Simulation summary

crystal, space group, functional, remark, energy of formation [eV per atom]
Sn2GeSi2, No. 166, PET-OMAD-S (machine-learned potential), -, 0.1
Li4OBrI, No. 107, HSE06, -, -1.7
Cs2CuAuO4, Amm2, HSE06, -, -0.8
NbCu2Al, P63/mmc, LDA, doubtful: it includes the strain energy of another functional's geometry, -0.1